formula  symmetry  system  theory  remark  result
amorphous MoO$_{3}$ with an OH density of 4.1 nm⁻², as a model of native Mo oxide  -  full inhibitor layer of butanethiol (bound by BuSH + OH* → C4H9S* + H2O), surface cell area 1.46 nm², 4.1 molecules nm⁻²  r²SCAN+rVV10  one patch of a glass that a learned potential made; the full layer is unfavourable at 200 °C and 100 Pa; this layer may not form  diameter of the largest hole left once the weakest-bound molecule is removed 2.8 Å; fractional coverage based on van der Waals radii 0.89; diameter of the largest opening between the molecules 1.7 Å; average adsorbate height above the surface (to the top atom of each molecule) 4.1 Å
alpha-quartz silicon(IV) oxide  P3$_{2}$21, no. 154  (C$_{\mathrm{Si}}$ + Ge$_{\mathrm{Si}}$) complex, charge +1, spin 1/2, about C1 symmetry, nucleus: O with 1 Si at 1.66 Å, with the most spin  PBEsol on HSE06 geometries  -  isotropic ¹⁷O HFCC -21.3 MHz; anisotropic ¹⁷O hyperfine coupling constant b (A∥ = a + 2b) -119 MHz; nuclear quadrupole coupling constant of ¹⁷O -13.7 MHz; Voronoi atomic spin population ρ 0.825 electrons
(01$\bar{1}$2) face of α-AlF$_{3}$ after addition of one AlF$_{3}$ formula unit  -  ligand transfer F* + SiHCl(CH3)2 → Cl* + SiHF(CH3)2, which hands Cl to the added Al atom (originally bonded to 5 F), periodic surface cell, 1.92 nm² in area  r²SCAN+rVV10  -  interatomic Cl-Al distance in the activated complex (bond made by the reaction) 2.41 Å; interatomic Si-F distance in the activated complex (bond made by the reaction) 2.07 Å; r(Si-Cl) at the TS, bond broken 2.25 Å; F-Al distance at the transition state, a bond that the reaction breaks, shorter of two 1.74 Å; r‡(F-Al), longer of two cleaved bonds 3.83 Å; lower limit of the imaginary vibrational frequency at the transition state 102 cm-1
dissociative (e,2e) reaction of gas-phase GeF$_{3}$(NH$_{2}$) leading to neutral GeF$_{2}$(NH$_{2}$) and the F⁺ ion  -  -  CCSD(T)//ωB97X-D3(BJ)  not checked against measurements  thermodynamic threshold energy at 0 K 22.83 eV
AlN  P63mc  ordered alloy with Fe on 1 of 8 Al sites, wurtzite structure, neutral Al7FeN8 cell of symmetry P3m1  PBEsol  -  mean lattice parameter ⟨a⟩ (host-cell basis) 3.125 Å; average lattice parameter c referred to the host unit cell 5.012 Å
C$_{2}$H$_{6}$ adsorbed on the clean C54 TiSi$_{2}$(001) surface  -  adsorbed as the whole molecule, 0.64 per square nanometre  rev-vdW-DF2  the thin slab distorts; the surface is metastable, as it has a lower form  shortest adsorbate–surface C–Ti distance 2.75 Å
gaseous Ge(CF3)  -  name: (trifluoromethyl)germanium  ωB97M-V//ωB97X-D3(BJ)  not checked against measurements  ionisation energy (vertical) 8.22 eV; IE_ad (rearranged cation structure) 7.18 eV; vertical electron affinity (VEA) 1.54 eV; adiabatic electron affinity 1.69 eV; VDE of the anion 1.76 eV
perovskite-structured BaSnO$_{3}$  -  -2% biaxially strained (001) film, I4/mcm structure, pseudo-cubic axes a ≤ b, single-domain fixed-strain response at 0 K  PBEsol  not checked against measurements  Tr(ε$_{static}$)/3 18.7; static relative permittivity along the film normal 22.0; static dielectric constant along a 17.1; b-axis static k value 17.1; total (ionic + electronic) dielectric constant in the c direction 22.0